According to r2SCAN+rVV10, tetragonal bismuth tin telluride BiSn₄Te₃ (I4/mmm) has a Drude plasma energy ħΩ_p of 3.98 eV, a v_F,rms of 6.46 ×10⁵ m/s, a resistivity–mean free path product (ρλ) of 22.2 ×10⁻¹⁶ Ω m², a minimum plasma frequency of 3.26 eV, a highest plasma frequency ω_p in any direction of 4.30 eV and a resistivity × MFP along the best axis of 18.9 ×10⁻¹⁶ Ω m².